DFT results

crystal & case & method & remark & result \\
\hline
bare TiN(100) slab & reaction Ru(chd)(CO)3 → Ru(chd)(CO)2* + CO* (Ru(chd)(CO)3 = tricarbonyl(1,3-cyclohexadiene)ruthenium) at a full inhibitor layer of aniline (bound by aniline → C6H6N* + ½ H2; 4.5 per nm²), 1.78 nm² supercell, gas pressure 10 Pa & transition-state theory on optB88-vdW//r2SCAN+rVV10 & not checked against measurements; from a constrained structure, not a true saddle; with estimated vibrations & Arrhenius activation energy of the reaction from the adsorbed state at 250 °C 4.52 eV; log k (base 10, k in s⁻¹) for the surface reaction from the adsorbed state at 250 °C -32.2; base-10 logarithm of the reactive sticking coefficient, 250 °C -45.3 \\
amorphous HfO2 with 6.7 OH per nm² & reaction [C2H2N3]* + HfCp(NMe2)3 → NMe2* + [C2H2N3]Hf(C5H5)(NMe2)2* (HfCp(NMe2)3 = (cyclopentadienyl)tris(dimethylamido)hafnium) at a full inhibitor layer of 1,2,4-triazole (bound by triazole + OH* → C2H2N3* + H2O; 4.2 per nm²), 1.19 nm² cell, gas at 10 Pa & transition-state theory on optB88-vdW//r2SCAN+rVV10 & not checked against measurements; an unconfirmed saddle; one patch of a glass that a learned potential made; with estimated vibrations & Arrhenius activation energy of the reaction from the adsorbed state at 250 °C 1.99 eV; log k (base 10, k in s⁻¹) for the surface reaction from the adsorbed state at 250 °C -6.0; base-10 logarithm of the reverse rate coefficient in s⁻¹ at 250 °C -1.8; log10 of the one-way (forward) rate per site in s⁻¹ at 250 °C, with no reverse reaction -15.5 \\